Computed values

| Crystal | Method | Remark | Work of separation [J m⁻²] |
|---|---|---|---|
| hexagonal TaS2(0001) on a monoclinic SrSiO3(10-1) substrate | r2SCAN+rVV10 | this method failed a lab check: work of separation | 0.330 |